{"compound": "Ga2Te2Se", "space_group": "Cc", "method": "r2SCAN+SOC", "magnitude of the valence-band spin splitting [meV]": 0.00, "valence-band spin-splitting coefficient α [eV Å]": 0.19, "magnitude of the conduction-band spin splitting [meV]": 29, "conduction-band spin-splitting coefficient α [eV Å]": 0.56}
{"compound": "orthorhombic Ba3BrH5", "space_group": "Cmcm, orthorhombic", "method": "r2SCAN+SOC", "magnitude of the valence-band spin splitting [meV]": 0.00, "valence-band spin-splitting coefficient α [eV Å]": 0.00, "magnitude of the conduction-band spin splitting [meV]": 0.00, "conduction-band spin-splitting coefficient α [eV Å]": 0.00}